* KPdF6 (space group R-3m): DFT (r2SCAN) magnetic moment per atom 0.12 μ_B/atom
* Fe2Ni8Si (space group C2/m): DFT (r2SCAN) magnetic moment per atom 0.92 μ_B/atom
* BiScNpO$_6$ (space group P$\bar{3}$1c): DFT (r2SCAN) magnetic moment per atom 0.11 μ_B/atom
* U2N3 (space group Ia-3): DFT (r2SCAN) magnetic moment per atom 0.60 μ_B/atom
* Ca8Mn5Ti3O24 (space group P4/mmm): r2SCAN+U magnetic moment per atom 0.07 μ_B/atom
* Co$_2$MnSe$_4$ (space group C2/m): DFT (r2SCAN) magnetic moment per atom 0.71 μ_B/atom
* Ca$_2$RuSnN (space group P4/mmm): DFT (r2SCAN) magnetic moment per atom 0.00 μ_B/atom
* RbMnIO$_6$ (space group P312): DFT (r2SCAN) magnetic moment per atom 0.00 μ_B/atom
* Cs$_2$MnAlTe$_4$ (space group Fddd): r2SCAN+rVV10 magnetic moment per atom 0.00 μ_B/atom
* Ti$_2$FeCo (space group P4/mmm): DFT (r2SCAN) magnetic moment per atom 0.25 μ_B/atom
* Ba$_{11}$Os$_4$O$_{24}$ (space group I4$_1$/a): DFT (r2SCAN) magnetic moment per atom 0.00 μ_B/atom
* Tl3CuF6 (space group R-3m): DFT (r2SCAN) magnetic moment per atom 0.00 μ_B/atom
* Hf2Cu3Au (space group P4mm): DFT (r2SCAN) magnetic moment per atom 0.09 μ_B/atom
* Cs$_2$PdNp$_3$O$_{12}$ (space group R$\bar{3}$m): DFT (r2SCAN) magnetic moment per atom 0.00 μ_B/atom
* CrTi2Te6 (space group C2/m): r2SCAN+rVV10 magnetic moment per atom 0.00 μ_B/atom
* Ba2MnZrSe5 (space group Cmc21): r2SCAN+rVV10 magnetic moment per atom 0.00 μ_B/atom
* Ba2VO4 (space group P21/c): r2SCAN+U magnetic moment per atom 0.00 μ_B/atom
* Rb$_2$ScNp$_3$O$_{12}$ (space group C2/m): r2SCAN+U magnetic moment per atom 0.00 μ_B/atom
* Sc12Fe6Zn (space group Im-3): DFT (r2SCAN) magnetic moment per atom 0.45 μ_B/atom
* SrMnAl4 (space group Pmma): DFT (r2SCAN) magnetic moment per atom 0.42 μ_B/atom
* CeYGeCl$_2$ (space group P3m1): r2SCAN+rVV10 magnetic moment per atom 0.00 μ_B/atom
* MgNi2O4 (space group Cm): r2SCAN+U magnetic moment per atom 0.00 μ_B/atom
* HfNb$_3$Cr$_8$ (space group P3m1): DFT (r2SCAN) magnetic moment per atom 0.01 μ_B/atom
* MnNbO$_4$ (space group Pm): r2SCAN+U magnetic moment per atom 0.00 μ_B/atom
* Zr$_2$V$_3$Ni (space group P6$_3$/mmc): DFT (r2SCAN) magnetic moment per atom 0.00 μ_B/atom
* Cu$_2$CrTe$_3$ (space group C2/m): DFT (r2SCAN) magnetic moment per atom 0.00 μ_B/atom
* Ti2AuIn (space group P4/mmm): DFT (r2SCAN) magnetic moment per atom 0.55 μ_B/atom
* Sc$_3$Cu (space group Immm): DFT (r2SCAN) magnetic moment per atom 0.00 μ_B/atom
* AlV2Se4 (space group Fd-3m): DFT (r2SCAN) magnetic moment per atom 0.00 μ_B/atom
* ZnNpO4 (space group Cmmm): r2SCAN+U magnetic moment per atom 0.00 μ_B/atom
* Cs$_3$Fe$_2$Br$_9$ (space group P6$_3$/mmc): r2SCAN+U+rVV10 magnetic moment per atom 0.00 μ_B/atom
* YCrSeO6 (space group P-31c): r2SCAN+U magnetic moment per atom 0.00 μ_B/atom